Computed values

scalar-relativistic ωB97M-V gives a neutral Sr atom interacting with a neutral Cd atom in vacuum (lowest electronic state found, head-on collision, by centre-of-mass energy) (remark: not checked against measurements) a distance of closest approach (at 1000 eV) of 0.683 Å and a distance of closest approach (at 3000 eV) of 0.4807 Å. HSE06-D3//r²SCAN+rVV10 gives hexafluoroacetylacetone (enol) adsorbed on bare Ge(100), with buckled dimers (p(2×2)) (coverage 0.78 per nm², intact) (remark: the same calculation in r2SCAN+rVV10 missed its lab check) an adsorption energy (negative if bound) of -1.82 eV. RPBE gives a 6-atom Ir cluster on TiN(111), with a full layer of O in the places of the next N (unreacted with the surface) (remark: the same calculation in r2SCAN+rVV10 missed its lab check; an idealized termination) an energy of the heaped or upright form less the flat-lying form of -2.51 eV. HSE predicts that interstitial Si (Siᵢ) in diamond cubic Si (space group Fd-3m) (charge -1, spin 1/2, about C2v symmetry, nucleus: Si with 4 Si at 2.35 to 2.36 Å, 5.99 Å from the atom with the most spin, mean of 4 alike) (remark: probably depends on the cell's size; sensitive to the k-mesh; the isotropic part lacks core polarization) has a principal ²⁹Si hyperfine value (smallest in size) of -7.72 MHz, a principal ²⁹Si hyperfine value (middle in size) of -7.92 MHz and a principal ²⁹Si hyperfine value (largest in size) of -8.05 MHz. PBEsol ΔSCF on r²SCAN+rVV10 geometries gives a surface Mo atom (bonded to O and 10 Mo, and to O of the adsorbate; 1.1 Å below the adsorbate-free surface's top heavy atom) beside intact adsorbed H2O on Mo(110)-(2×1)-O (θ = 1/2, 3-fold hollow sites) (coverage 0.89 per nm²) a core-level Mo 3d5/2 binding energy (from the Fermi level, calibrated to one measured line) of 228.12 eV and a core-level Mo 3d5/2 binding-energy shift (relative to the substrate's own line) of 0.22 eV. ωB97M-V/SMD//B3LYP-D4 gives H₂SO₄-mediated water attack that cleaves the Si–O bond of Si(CH₃)₃-OSiH₃ (a molecular model of a low-κ organosilicate) in aqueous solution (3 further explicit waters, etchant at 1 mol/L, its parts already together, associative path) (remark: this method missed its lab check) a Gibbs energy of the reactant complex relative to the separated reactants (25 °C) of 25.5 kJ/mol, a Gibbs energy of the first transition state relative to the separated reactants (Si-O forms and H transfer, 25 °C) of 87.3 kJ/mol, a Gibbs energy of the intermediate relative to the separated reactants (adduct, 25 °C) of 81.5 kJ/mol, a Gibbs energy of the second transition state relative to the separated reactants (Si-O breaks and H transfer, 25 °C) of 82.3 kJ/mol and a Gibbs energy of the product complex relative to the separated reactants (25 °C) of 36.2 kJ/mol. r²SCAN+rVV10//rev-vdW-DF2 predicts that the reaction 5 IrSi(s) + Ir(acac)3(g) → 2 Ir3Si(s) + 3 SiO2(s) + 39/4 C(s) + 21/4 CH4(g) (acac: acetylacetonate) (remark: this method missed its lab check, putting depositions too far uphill) has an electronic reaction energy of -16.54 eV, a reaction free energy with each gas at 1 bar (200 °C) of -18.67 eV, a reaction free energy with each gas at 1 bar (300 °C) of -19.04 eV and a reaction free energy with each gas at 1 bar (400 °C) of -19.38 eV. LAK on r²SCAN geometries predicts that an O atom (bonded to 2 In and 1 Ga at 1.81 to 2.13 Å) in amorphous In-Ga-Zn oxide (In:Ga:Zn = 2:1:1) (defect-free, quenched sample 5) (remark: such values missed their lab check; a learned potential made the glass) has a quadrupole coupling C_Q of ¹⁷O of 4.69 MHz. r²SCAN-D4//ωB97X-D3(BJ) predicts that gaseous W(CO)2⁻ (doublet, anion of: dicarbonyltungsten) has an electronic energy of the quartet relative to the doublet of 0.26 eV. transition-state theory on rev-vdW-DF2//r²SCAN+rVV10 predicts that the reaction Ru(EtCp)2 → C14H17Ru* + H* (by C-H scission; Ru(EtCp)2 = bis(ethylcyclopentadienyl)ruthenium) at a full inhibitor layer of 1-octanethiol (bound by OctSH → C8H17S* + ½ H2; 6.1 per nm²) on clean copper (111) surface (1.48 nm² cell, gas at 10 Pa) (remark: not checked against measurements; a structure isn't fully relaxed; a surface atom is drawn up, over an unknown barrier; from a constrained structure, not a true saddle; with estimated vibrations) has a log10 of the rate constant of the reaction from the adsorbed state in s⁻¹ (250 °C) of -76.9. ωB97M-V//r²SCAN+rVV10 gives Zr(NMe2)4 adsorbed on Si0.5Ge0.5(100), with OH on each dimer's Si and H on its Ge, on alternate sides of the row (coverage 0.82 per nm², intact) (remark: not checked against measurements; one random arrangement of the alloy; at best metastable, as a reacted form is lower in r2SCAN+rVV10) an adsorption energy (negative if bound) of -1.38 eV. r²SCAN+rVV10 predicts that anatase TiO₂ co-doped with 1 Y on Ti and 1 F on O sites per 8 formula units (lowest arrangement found, stress-free, space group Cm) (remark: not checked against measurements; functionals give different space groups) has a share of O in the valence band edge of 0.94 and a share of Ti in the conduction band edge of 0.98. ωB97M-V//ωB97X-D3(BJ) gives the gas-phase fragmentation of SnCl₂Br⁺ to Br⁺ and neutral SnCl₂ (remark: not checked against measurements) a dissociation energy at 0 K of 4.45 eV. r²SCAN ΔSCF on HSE06 geometries predicts that an O atom (bonded to 1 Si at 1.65 Å and 2 Y at 2.25 to 2.28 Å; 1.0 Å into the amorphous Y2O3 from the interface) in a stack of amorphous Y2O3 on amorphous SiO2 (remark: atoms' shifts narrowly missed their lab check; one small model of the interface) has a core-level O 1s binding-energy shift (relative to the mean line inside the amorphous Y2O3) of 1.64 eV. r²SCAN + transition-state theory with a kT/h prefactor predicts that Si dangling bond back-bonded to two Si and one O near the interface of the HfO₂/SiO₂/Si(001) stack (0.6 Å into the Si from interface 1, the upper (001) face of Si against SiO2, total charge 0, reaction: Si-H → bare Si + H on a nearby anion) (remark: one path at one site in one model; the products have a lower arrangement; the same calculation in HSE06 missed its lab check) has a log10 of the zero-point-corrected reverse rate per second (at 125 °C) of 10.9 and a log10 of the zero-point-corrected reverse rate per second (at 400 °C) of 11.9. scalar-relativistic r²SCAN gives an isolated system of two neutral platinum atoms (lowest electronic state found, classical scattering by the repulsive part of the potential, by centre-of-mass energy) (remark: not checked against measurements) a momentum-transfer cross section (at 100 eV) of 5.55 Å², a momentum-transfer cross section (at 300 eV) of 3.77 Å², a momentum-transfer cross section (at 1000 eV) of 2.28 Å² and a momentum-transfer cross section (at 3000 eV) of 1.34 Å². PBEsol on r²SCAN geometries predicts that 1/3[2-1-10](0001) slip in Os (space group P6₃/mmc) (remark: not checked against measurements) has a unstable stacking fault energy (relaxed only along the normal) of 2046 mJ/m². r²SCAN with HSE06 band edges + a hydrogenic model with r²SCAN's band mass predicts that a Cl-on-N substitution (Cl_N) in alpha-GaN (remark: the host's gap may be too narrow) has a transition level above valence band (+2/+1) of 3.10 eV, a transition level below conduction band (+2/+1) of 0.11 eV, a transition level above valence band (+1/0) of 3.19 eV and a transition level below conduction band (+1/0) of 0.03 eV. HSE06//r²SCAN+rVV10 predicts that the reaction O(surface) + F2(g) → 2 F(surface) + 1/2 O2(g) on rearranged, initially bare β-Ga₂O₃(010) with 5.1 O/nm² each replaced by 2 F (1.37 nm² cell) (remark: not checked against measurements; a rebuilt layer, which a real surface needn't reach) has a mean reaction energy (from zero up to this coverage) of -5.12 eV. r²SCAN+rVV10 gives wurtzite-structure Al₀.₆₇Sc₀.₃₃N with 16.7% of its cation sites occupied by Lu (stress-free, one quasi-random Al24Sc16Lu8N48 cell) (remark: not checked against measurements) a lattice constant a of 3.390 Å and a lattice constant c of 4.961 Å. r²SCAN+rVV10 predicts that SiMe3F adsorbed on bare Rh(111) (coverage 1.01 per nm², intact) (remark: this method missed its lab check) has an adsorption energy (negative if bound) of -0.65 eV. GGA-PBEsol predicts that 6-atom Bi cluster on the Ti(0001) surface (lowest form found, unreacted with the surface) (remark: the same calculation in r2SCAN+rVV10 missed its lab check; a larger cell may hold a lower, longer shape; the program warned about an electronic state; the slab's magnetism may be an artefact) has a binding energy per atom against isolated adatoms (positive if bound) of 0.02 eV, an energy to detach one atom as an isolated adatom of -0.09 eV, a binding energy per atom against free atoms (positive if bound) of 4.50 eV, an energy to split into adsorbed clusters of 4 and 2 atoms of -0.17 eV and an energy to split into adsorbed clusters of 3 and 3 atoms of -0.35 eV. transition-state theory on r²SCAN-D4//PBE0-D3(BJ) gives the gas-phase reaction GeMe3(NHEt) → GeMe3(NH2) + C2H4 (remark: not checked against measurements) a log10 of the high-pressure rate constant in s⁻¹ (200 °C) of -15.5, a log10 of the high-pressure rate constant in s⁻¹ (300 °C) of -10.5 and a log10 of the high-pressure rate constant in s⁻¹ (400 °C) of -6.9. collision-limit rate theory on ωB97M-V//ωB97X-D3(BJ) gives ScBr₃ + N₂H₄ → Sc(NH₂NH)Br₂ + HBr (gas-phase protonolysis) (remark: this method missed its lab check on rates; no saddle was found, and the real rate may be far lower; the pair may be trapped as a complex; a second search found a slower path, over a saddle) a log10 of an upper bound on the reaction probability per collision (100 °C, high-pressure limit) of -2.6, a log10 of an upper bound on the reaction probability per collision (200 °C, high-pressure limit) of -2.1, a log10 of an upper bound on the reaction probability per collision (300 °C, high-pressure limit) of -1.8 and a log10 of an upper bound on the reaction probability per collision (400 °C, high-pressure limit) of -1.5.